{"compound": "BaScAgSe3", "space_group": "Cmcm, No. 63", "method": "DFT-HSE06", "calculated band gap [eV]": 1.74}